Computed values

| Crystal | Theory | q at EF = E_VBM + Eg/2 [e] |
|---|---|---|
| hydrogen-doped phosphorene, hydrogen on the phosphorus site, free-standing monolayer | r2SCAN+rVV10 | 0.00 |